{"compound": "CuZn2AlSe4", "space_group": "No. 121", "method": "HSE", "computed energy band gap [eV]": 2.30}